Simulation summary

formula	symmetry	system	theory	result
Sr3Sn2O7	Cmcm	C substituting for O (site 1 of 4), 1 in 14	r2SCAN	calculated widest band gap in the vicinity of the Fermi level 1.611 eV; calculated occupied-unoccupied gap 1.611 eV
CaMnF₆	Fm-3m, no. 225	(0 0 1) face, 4.0 Å film	r2SCAN	magnetization M 0.38 μB per atom
Pd7B3	P63mc	C substituting for B, 1 in 12	r²SCAN+D3(BJ)-ATM	average DOS within approximately ±0.4 eV of the Fermi level 0.328 states/eV per atom
CaSnF6	Fm-3m	-	HSE12s	calculated electronic band gap 8.65 eV